We ran r²SCAN on orthorhombic ZrTi$_2$N$_4$ (space group Cmcm, no. 63) and found that its compression modulus is 260 GPa.
We ran strained cells' levels (r2SCAN, without spin-orbit coupling) on tetragonal Ag$_2$ZnSnS$_4$ (silver zinc tin sulfide) (space group I$\bar{4}$2m, no. 121) and found that its electron deformation potential is 4.5 eV.
We ran r²SCAN on cubic Cd$_4$OSe$_3$(221) surface (space group P$\bar{4}$3m, no. 215) and found that its specific surface energy is 0.43 J/m2.
We ran r²SCAN on the (110) surface of TaMn3 (space group Fm-3m) and found that its specific surface energy is 1.89 J/m2.
We ran r²SCAN on cubic Li$_2$Zn$_3$F$_8$ (space group P4$_3$32, no. 212) and found that its compression modulus is 50 GPa.
We ran r²SCAN on monoclinic YRh$_3$As$_2$ (space group C2/m, no. 12) and found that its formation enthalpy is -0.94 eV/atom.
When tetragonal AgZn$_2$GaSe$_4$ (space group I$\bar{4}$2m, no. 121) is calculated with r2SCAN, an upper bound, the stabilisation energy of the polar phase relative to the non-polar reference is 0.0 meV atom⁻¹ and the ferroelectric switching barrier is 0.0 meV atom⁻¹.
We ran HSE on monoclinic Cs$_3$Bi$_7$Se$_{12}$ (space group Cm, no. 8) and found that its computed min. direct gap is 1.14 eV.
When orthorhombic Hg$_3$In$_4$S(100) surface (space group Cmmm, no. 65) is calculated with r2SCAN+rVV10, the work function Φ is 3.98 eV.
We ran r²SCAN on rhombohedral Sc$_3$Fe$_7$B$_2$ (space group R$\bar{3}$m, no. 166) and found that its width of the photon-energy range with indefinite permittivity is 0.00 eV, its chroma is 3, its perceptual lightness L* is 79, its a* is 2, its CIE b* is 3 and its minimum plasma energy over polarizations is 2.32 eV.
We ran r²SCAN on monoclinic Ho$_2$MgTiO$_6$ (space group P2$_1$/c, no. 14) and found that its V/N is 11.1 Å3/atom.
When monoclinic PdAuTe$_4$ (space group P2/m, no. 10) is calculated with G₀W₀@r2SCAN, the hot-electron lifetime at 2 eV (G0W0) is 3.6 fs, the G0W0 electron inelastic scattering length at 2 eV is 1.6 nm, the G0W0 electron inelastic scattering length at 5 eV is 1.9 nm, the inelastic lifetime τ of 2 eV holes in the G0W0 approximation is 7.3 fs and the hole λ$_{inel}$ (2 eV, G₀W₀) is 3.6 nm.